{"formula": "monoclinic CoSr3C3P2N", "sg": "#6", "xc": "HSE06 hybrid DFT", "ΔH_mix relative to Sr3CoC3N3 (P63/m) and Sr3CoC3P3 (P63/m) [meV per atom]": 7.857}